DFT results

NaTl2AlF6 in Fm-3m | DFT-HSE06 | enthalpy of formation: -2.84 eV per atom
SnPt3S8 in P2/m | DFT (LDA) (remark: doubtful: it includes the strain energy of another functional's geometry) | enthalpy of formation: -0.54 eV per atom
Ni7Al in I4/mmm | DFT-HSE06 (remark: doubtful: it includes the strain energy of another functional's geometry) | enthalpy of formation: -0.25 eV per atom
chalcopyrite silver gallium ditelluride | PET-OMat-S (machine-learned potential) | enthalpy of formation: -0.29 eV per atom [measured: formation enthalpy -140.2 kJ/mol]
Sc6Cu4AlIn in I4/mmm | DFT-r2SCAN | enthalpy of formation: -0.36 eV per atom
LaCu2 in I4_1/amd | DFT-PBEsol | enthalpy of formation: -0.15 eV per atom
V3AgS6 in R-3 | vdW-DF-cx (remark: doubtful: it includes the strain energy of another functional's geometry) | enthalpy of formation: -0.93 eV per atom
Y2Ga6As3N5 in Amm2 | DFT-r2SCAN | enthalpy of formation: -0.61 eV per atom
ZnIn2Se2S2 in Cmm2 | DFT-r2SCAN | enthalpy of formation: -0.80 eV per atom
cobalt trichloride in R-3, 2D form, 1 monolayer | DFT-r2SCAN (remark: doubtful: it includes the strain energy of another functional's geometry) | enthalpy of formation: -0.87 eV per atom
InGeTe3 in P-31m | PET-OMat-S+D3(BJ) (machine-learned potential) | enthalpy of formation: -0.17 eV per atom
YSc2InN4 in C2/m | DFT-PBEsol | enthalpy of formation: -1.43 eV per atom
YPo in Fm-3m | TM (remark: doubtful: it includes the strain energy of another functional's geometry) | enthalpy of formation: -1.01 eV per atom
Sc3Rh in Pnma | optPBE-vdW (remark: doubtful: it includes the strain energy of another functional's geometry) | enthalpy of formation: -0.55 eV per atom
CoPt3Cu3 in R3m | MACE-MPA-0 (machine-learned potential) | enthalpy of formation: 0.04 eV per atom
SrSi2-type barium silicide | MS0 (remark: doubtful: it includes the strain energy of another functional's geometry) | enthalpy of formation: -0.30 eV per atom [measured: BaSi2 (Pnma): formation enthalpy -36.6 kcal/mol (298 K)]
gallium(II) oxide in Immm | DFT-PBEsol | enthalpy of formation: -1.58 eV per atom
Ag2Cu5 in I4/mmm | DFT-r2SCAN | enthalpy of formation: 0.06 eV per atom
TaNb3W5 in Imm2 | r2SCAN+D3(BJ)-ATM | enthalpy of formation: -0.05 eV per atom
Y2TaNbO8 in C2 | DFT-HSE06 | enthalpy of formation: -3.41 eV per atom
Al3PAs2 in Cmc2_1 | DFT (LDA) (remark: doubtful: it includes the strain energy of another functional's geometry) | enthalpy of formation: -0.51 eV per atom
Fe6PdNi5 in Cmmm | DFT-PBEsol | enthalpy of formation: -0.04 eV per atom
VSn4Se10 in C2/m | r2SCAN+D3(BJ) | enthalpy of formation: -0.48 eV per atom
CaVGe3 in P6_3/mmc | SevenNet-0 (machine-learned potential) | enthalpy of formation: -0.38 eV per atom